crystal, space group, case, theory, result
YSc2AlN4, R-3m, -, DFT-r2SCAN, average volume per atom 11.4 Å³/atom
orthorhombic AlNiPtCo₂Si, I2₁2₁2₁, -1% biaxial strain in the (100) plane, PET-OMAD-S (machine-learned potential), lowest ω_opt(Γ) (< 0 if imaginary) 85.07 1/cm